First-principles data

| formula | symmetry | case | functional | result |
|---|---|---|---|---|
| double perovskite La2NiPtO6 | - | (10-1) slab | r2SCAN | surface energy σ 1.53 J/m² |
| pyrochlore Hg2Ru2O7 | - | - | r2SCAN | modulus of rigidity (G) 83 GPa; elastic modulus 216 GPa |
| MgZnSi2N4 | Pc | (100) slab | r2SCAN | surface energy σ 2.22 J/m² |
| TlLuF6 | R-3 | (11-23) surface | r2SCAN | IP 8.51 eV |
| Y8Al3AsO19 | P21 | - | r2SCAN | V/N 13.2 Å³ per atom |
| CaGeAs | P21/c | - | HSE06 | theoretical Eg 0.00 eV |
| Ni2SnSe3 | P21 | - | r2SCAN | mass density 7.12 g cm⁻³; energy above the lowest-energy combination of other phases 98 meV atom⁻¹; cohesive energy 3.64 eV/atom; density of states at the Fermi level 0.21 per eV per atom |
| Hf2N2Te | P42/mmc | - | r2SCAN | K0 124 GPa |